| Compound | Space group | Case | Method | Remark | Result |
|---|---|---|---|---|---|
| MgCuAs | - | (11-20) film, about 8 Å thick, orientation given in the ordered crystal's axes, with cadmium in place of the outermost magnesium | HSE06 | - | calculated lowest direct band-gap energy E<sub>dir</sub> 0.707 eV |
| tetragonal V<sub>7</sub>Cr | I4/mmm | (100) face, 8.3 Å thick film | vdW-DF-C09 | - | WF 4.47 eV |
| tetragonal BaIr<sub>2</sub>B<sub>2</sub> | I4/mmm | - | PBEsol | - | density of states N(E) averaged over approximately E<sub>F</sub> ± 0.2 eV 0.254 states/eV per atom |
| tetragonal Hf<sub>7</sub>TiC<sub>8</sub> | P4/mmm | - | rev-vdW-DF2 | - | density of states N(E) averaged over approximately E<sub>F</sub> ± 0.4 eV 0.141 states/eV per atom |
| CoPTe | Pmn21 | (100) surface, 9.0 Å film | HSE06 | doubtful: it includes the strain energy of another functional's geometry | γ<sub>surf</sub> 1.19 J m⁻² |
| UPtIn | P-62m | (10-10) surface, 12.6 Å film | PBEsol | - | density of states N(E) averaged over approximately E<sub>F</sub> ± 0.2 eV 2.324 states/eV per atom; electron spin polarization in an energy window around E<sub>F</sub> 70.31 %; maximum local spin moment 2.216 μ_B |
| NbSn3S8 | - | Sb substituting for Nb in a sheet, 1 in 4 | HSE06 | - | calculated largest E<sub>g</sub> near the Fermi energy 0.840 eV; calculated energy gap between occupied and unoccupied states 0.497 eV |
| cubic Ti<sub>2</sub>WAl | Fm-3m | Zr replacing Ti, 1 of 16 replaced | r²SCAN+SOC | - | density of states N(E) averaged over approximately E<sub>F</sub> ± 0.4 eV 0.606 states/eV per atom |
| orthorhombic W<sub>3</sub>Mo<sub>5</sub> | Pmm2 | - | PET-OMAD-S (machine-learned potential) | - | VRH shear modulus G 103.3 GPa; Young's modulus E in the Hill approximation 275.2 GPa; Voigt-Reuss-Hill Poisson ratio ν<sub>VRH</sub> 0.332 |
| monoclinic Cu<sub>4</sub>Si<sub>2</sub>Se<sub>5</sub>S | Cm | - | PBEsol | - | hole conductivity effective mass (directional harmonic mean) 0.610 m0; energy of mixing ΔE<sub>mix</sub> (reference states: Cu<sub>2</sub>SiS<sub>3</sub> and Cu<sub>2</sub>SiSe<sub>3</sub>, both in space group Cmc21) 7.439 meV atom⁻¹ |
| ScCo | Pm-3m | - | HSE12s | doubtful: the moment doesn't fit the electron count, so bands are partly filled on this k-mesh | calculated energy gap between occupied and unoccupied states 0.000 eV; maximum local spin moment 1.628 μ_B |
| tetragonal iron trialuminide | P4<sub>2</sub>/mnm | Os replacing Fe, 1 of 8 replaced | HSE06 | - | cell parameter a 6.244 Å; c-axis length 6.315 Å; ⟨d<sub>NN</sub>⟩ (dopant site, 9-fold coordination) 2.509 Å; relative variation of the volume per atom 2.108 % |